Computed values

Compound  Space group  Case  Theory  Result
ordered In₀.₅Ga₀.₅Te  P4/mmm  -  r²SCAN  average DOS within approximately ±0.2 eV of the Fermi level 0.427 states/eV per atom; mean carrier speed at the Fermi energy 8.373 10⁵ m/s; direction-averaged Drude plasma frequency 5.994 eV; free-carrier plasma energy in the ab plane 6.373 eV; Drude plasma frequency for light polarized along c 5.153 eV; orientation-averaged ρλ product 13.98 10⁻¹⁶ Ω m²
ZrMo₃Ga₂C₂  P3m1  -  PBEsol  average DOS within approximately ±0.2 eV of the Fermi level 0.455 states/eV per atom; polycrystalline shear modulus in the Voigt-Reuss-Hill approximation 106.8 GPa; Young's modulus E in the Hill approximation 270.0 GPa; C11 314.7 GPa; C12 107.0 GPa; C13 146.9 GPa
NiGe  P6₃/mmc  -  BEEF-vdW  average DOS within approximately ±0.2 eV of the Fermi level 0.531 states/eV per atom; mean carrier speed at the Fermi energy 6.390 10⁵ m/s
L12 TiAl3  Pm-3m  +4.5% shear strain between [110] and [001]  r²SCAN  average DOS within approximately ±0.2 eV of the Fermi level 0.553 states/eV per atom; mean carrier speed at the Fermi energy 5.277 10⁵ m/s; E_strained − E_unstrained 8.716 meV/atom; stress in shear 4.041 GPa